- MoO2Cl2/MoSi2(110) (tetragonal phase, Mo/Si-terminated): rev-vdW-DF2 (remark: this method missed its lab check) energy of adsorption (negative = exothermic) -3.70 eV, formation energy taking Mo(s), HCl(g), H2O(g) and H2(g) as the reference states -4.21 eV
- adsorbed CH3CHCH2 on ε-TaN(10-11) (N termination): r2SCAN+rVV10//rev-vdW-DF2 (remark: the same calculation in rev-vdW-DF2 missed its lab check) energy of adsorption (negative = exothermic) -2.39 eV, ΔE_form (ref. CH4(g) and H2(g)) 0.78 eV